First-principles data

| crystal | space group | case | functional | remark | highest phonon wavenumber at q = 0 (without LO–TO splitting) [cm-1] | lab value |
|---|---|---|---|---|---|---|
| orthorhombic MgCuAl | Imma, No. 74 | - | GGA-PBEsol | without LO-TO splitting | 433 | - |
| rhombohedral C | R-3m, No. 166 | +1.2% shear, axes [1-100] and [0001] | vdW-DF3-opt1 | doubtful: the k-mesh, or the interpolation on it, may be too coarse; without LO-TO splitting | 1585 | unstrained C (diamond, Fd-3m): highest zone-centre phonon 1332 cm⁻¹ (single crystal, Raman) |
| La6MoSe12 | R-3 | - | GGA-PBEsol | without LO-TO splitting | 218 | - |
| MgMoSe4 | P2/c | - | PET-OMat-S (machine-learned potential) | without LO-TO splitting | 259 | - |
| Al4NAs3 | Amm2 | +2% biaxial strain in the (010) plane | PET-OMAD-S (machine-learned potential) | without LO-TO splitting | 549 | - |
| rhombohedral BeHg<sub>3</sub>TeS<sub>3</sub> | R3m, No. 160 | - | PET-MAD-S 1.6 (machine-learned potential) | without LO-TO splitting | 535 | - |
| orthorhombic LaYPt<sub>2</sub> | Amm2, No. 38 | (001) plane strained biaxially by +1.6%, remaining dimensions unchanged | MACE-MPA-0 (machine-learned potential) | without LO-TO splitting | 125 | - |
| orthorhombic Ta<sub>2</sub>O<sub>5</sub> | Pmmn, No. 59 | (001) in-plane biaxial strain of -3% | r²SCAN | without LO-TO splitting | 1087 | - |
| rhombohedral SnB<sub>2</sub>TiS<sub>6</sub> | R-3, No. 148 | (0001) plane strained biaxially by +1%, remaining dimensions unchanged | PET-OMat-S (machine-learned potential) | without LO-TO splitting | 786 | - |
| PtIr2Cu | P4/mmm | - | GGA-PBEsol | without LO-TO splitting | 242 | - |
| orthorhombic Ga<sub>5</sub>PAs<sub>3</sub>Sb | Imm2, No. 44 | - | LDA | without LO-TO splitting | 349 | - |
| hexagonal SrTe | P6<sub>3</sub>/mmc, No. 194 | at 6 GPa | GGA-PBEsol | without LO-TO splitting | 187 | - |